When MgAg2HfSe4 (I-4) is calculated with BEEF-vdW, the average electron effective mass is 0.41 m₀.
When TaPt2Ni (I4/mmm) is calculated with DFT (r2SCAN), the mean atomic volume is 14.5 Å3/atom.